{"formula": "NaSrVF6", "sg": "P312", "case": "neutral V interstitial, 27-atom cell", "xc": "GGA-PBEsol", "net spin moment of the cell [μB]": 11, "largest spin moment on one atom [μB]": 2.373}
{"formula": "AgCd2GaSe4", "sg": "I-42m", "case": "Ge substituting for Ga, 1 in 5", "xc": "GGA-PBEsol", "remark": "doubtful: the moment doesn't fit the electron count, so bands are partly filled on this k-mesh", "net spin moment of the cell [μB]": 0.749, "largest spin moment on one atom [μB]": 0.111}
{"formula": "Rb2NbSeCl5", "sg": "I4mm", "case": "neutral Nb vacancy, 36-atom cell", "xc": "vdW-DF-C09", "net spin moment of the cell [μB]": 1, "largest spin moment on one atom [μB]": 0.469}
{"formula": "copper titanate (CuTiO3)", "sg": "P-1", "case": "P_O (site 3 of 3), 1 in 18", "xc": "r²SCAN", "net spin moment of the cell [μB]": 1, "largest spin moment on one atom [μB]": 0.387}
{"formula": "ilmenite cadmium metastannate", "sg": "R-3", "case": "In_Sn, 1 in 8", "xc": "LMBJ", "net spin moment of the cell [μB]": 1, "largest spin moment on one atom [μB]": 0.140}
{"formula": "sodium calcium pyrophosphate (Na2CaP2O7)", "sg": "P-1", "case": "neutral V_Na (6-fold site), 48-atom cell", "xc": "r²SCAN", "net spin moment of the cell [μB]": 1, "largest spin moment on one atom [μB]": 0.114}
{"formula": "Sr2Mn2O5", "sg": "Pbam", "case": "Pb substituting for Mn, 1 in 8", "xc": "SCAN+rVV10", "remark": "not the ground state", "net spin moment of the cell [μB]": 27, "largest spin moment on one atom [μB]": 3.595}
{"formula": "ordered In0.25Ga0.75Se0.75S0.25", "case": "Fe_Ga (next to 1 In, 1 S and 2 Se) in a sheet, 1 in 12", "xc": "optPBE-vdW", "net spin moment of the cell [μB]": 3, "largest spin moment on one atom [μB]": 2.766}